Simulation summary

## CsGaTe2 in Ama2, shear strain of +2.25% between the [100] and [001] directions
DFT (PBEsol) results
hole effective mass (harmonic mean over directions): 0.574 mₑ
total energy per atom referenced to zero strain: -0.023 meV atom⁻¹
shear stress component: -0.005 GPa

## Sc6AlGaO2 in Fmmm, under uniaxial strain of -0.5% in the [010] direction
hybrid DFT (HSE06) results
cell volume per atom: 17.0 Å³ per atom

## Ni4GeS4Se in R3m
DFT (r2SCAN) results
cell volume per atom: 14.4 Å³ per atom

## Cs3SO4F in P-43m
SevenNet-l3i5 (machine-learned potential) results
remark: without LO-TO splitting
maximum zone-center phonon frequency (no LO-TO splitting): 1015 cm^-1

## C38H22 in P21/c, at p = 2 GPa
non-SCC DFTB+LJ (tight binding) results
calculated lowest direct bandgap: 1.713 eV

## InMn2Rh3 in P4/mmm, under uniaxial strain of +0.8% in the [001] direction
DFT (PBEsol) results
electronic DOS in a window of about ±0.2 eV centered on the Fermi energy: 0.624 states/eV per atom
spin polarisation near the Fermi level: 76.30 %
largest atomic spin magnetic moment: 3.421 μB
magnetocrystalline anisotropy K per atom (K > 0 for an easy axis): 0.097 meV atom⁻¹
magneto-crystalline anisotropy energy (MAE) per volume (positive values favour an easy axis): 1.079 MJ/m³
orbital magnetic moment μ_L of the most magnetic species: 0.028 μB

## Au3Ni5 in I-4m2, spins ferromagnetic
vdW-DF-C09 results
remark: doubtful: it includes the strain energy of another functional's geometry
ΔH_f: 0.14 eV/atom

## MnTe in P42/mnm
PBEsol+DMFT results
remark: not the ground state
largest lasting magnetic moment of any d shell in the paramagnetic regime: 4.818 μB
maximum short-time (τ = 0) d-shell moment: 4.836 μB

## Ru4Si3Ge in R3
hybrid DFT (HSE06) results
a-axis lattice constant: 6.648 Å
cell length c: 8.246 Å
mass density: 8.858 g/cc
⟨d_NN⟩: 2.380 Å
shortest Ge nearest-neighbour distance: 2.407 Å
d_max from Ge to its first coordination shell: 2.944 Å

## Y3AlO6 in R3
DFT (PBEsol) results
effective mass of electrons: 0.53 mₑ

## SnZn3Se3Te in R3m
DFT (r2SCAN) results
cell volume per atom: 27.4 Å³ per atom

## In3AsSb2 in P-3m1
BLYP results
electronic DOS in a window of about ±0.4 eV centered on the Fermi energy: 0.548 states/eV per atom

## arsenic trisulfide in P21/m
hybrid DFT (HSE06) results
calculated VBM–CBM gap: 1.27 eV
measured: As2S3 (amorphous, glass): band gap = 2.4 eV (approximate value)

## MoWIr6Ge8 in R3
DFT (PBEsol) results
cell volume per atom: 15.1 Å³ per atom

## Ba3Al2In4 in C2/m, at p = 1.5 GPa
DFT (PBEsol) results
electronic DOS in a window of about ±0.2 eV centered on the Fermi energy: 0.503 states/eV per atom

## Ta2Al in I4/mmm
rev-vdW-DF2 results
remark: doubtful: it includes the strain energy of another functional's geometry
ΔH_f: -0.10 eV/atom
measured: Ta2Al (P42/mnm): formation enthalpy = -34.2 kJ/mol (298 K, Knudsen effusion mass spectrometry)